r2SCAN on r2SCAN+rVV10 geometries run on hydroxylated (0001) slab of wurtzite ZnO (bridging OH: 5.6 nm⁻²), C atom (in C2H5S; bonded to 2 H, C and S) of the adsorbed product of the step OH* + EtSH → SEt* + H2O, at a coverage of 0.92/nm² (remark: the slab has an unscreened polarization field; the product may have lower forms) finished: initial-state Bader charge of C (no core hole) = -0.06 e, Bader charge of C with the core hole (hole charge included) = -1.06 e, extra electrons in the adsorbate's Bader volumes with the core hole relative to the ground state (overestimate of charge transfer) = 0.25
PBE0-D3(BJ)//ωB97X-D3(BJ) run on ionizing collision of an electron with a free ZnHCl molecule producing ZnH + Cl⁺ + 2e (remark: not checked against measurements) finished: minimum energy thermochemically required for the reaction at 0 K = 17.53 eV
r2SCAN+rVV10 run on α-cristobalite SiO2(101) with 4.9 single silanols per nm², etch step (*O)3HfF + HF(g) → (*O)2HfF2···*OH (HF adding across the Hf-O back bond; Hf in place of the reacting Si atom), 1.63 nm² cell finished: Hf-F distance at the transition state (a bond that the reaction forms) = 2.23 Å, O-H distance at the transition state (a bond that the reaction forms) = 1.38 Å, fluorine–hydrogen separation in the transition state for the bond that breaks = 1.04 angstrom
LDA on r2SCAN+rVV10 geometries run on T-phase (P42/nmc) ZrO₂ (112) film with 8 layers of metal ions and vacuum on both sides, indexed with a = 3.6 Å, b = 3.6 Å, c = 5.2 Å, 3 × (O → NH) per 37 Å² on each surface (remark: not checked against measurements; sensitive to the arrangement of H) finished: unsigned vacuum potential jump ΔV_vac between opposite faces = 0.00 eV
scalar-relativistic MP2 run on Be + Tl system (two neutral atoms in free space), lowest state found, referenced to the free atoms (remark: not checked against measurements; lacks spin-orbit coupling, which matters here) finished: pair potential V(r) at r = 1.3 Å = 14.89 eV, pair potential V(r) at r = 1.4 Å = 10.05 eV, pair potential V(r) at r = 1.5 Å = 6.774 eV, pair potential V(r) at r = 1.6 Å = 4.554 eV, pair potential V(r) at r = 1.8 Å = 2.087 eV, pair potential V(r) at r = 2 Å = 0.502 eV
ωB97M-V//ωB97X-D3(BJ) run on the gas-phase reaction Al(CH3CH(CH3)O)(CH3)2 + HOSiH2OSiH2OH → Al(OSiH2OSiH2OH)(CH3CH(CH3)O)(CH3) + CH4, second reactant: a molecular model of a pair of neighbouring silanols; surface modeled: silica (remark: not checked against measurements; a proton relay through the neighboring OH wasn't searched, and can be far lower) finished: activation enthalpy at 298 K relative to the separated reactants on the singlet surface = -55.7 kJ mol⁻¹
r2SCAN-D4//PBE0-D3(BJ) run on the gas-phase reaction WCl5(NMe2) → WCl4(NMe2) + Cl finished: BDE_298 = 247.4 kJ mol⁻¹
transition-state theory on PBEsol with r2SCAN+rVV10's prefactor run on Ir/Cu(100) (single adatom) (remark: the same calculation in r2SCAN+rVV10 missed its lab check on barriers; the prefactor is assumed, and may be tenfold off) finished: adatom-surface atom exchange rate per path at 25 °C = 11 s⁻¹, adatom-surface atom exchange rate per path at 100 °C = 2200 s⁻¹, adatom-surface atom exchange rate per path at 250 °C = 920000 s⁻¹, adatom-surface atom exchange rate per path at 400 °C = 2.6e+07 s⁻¹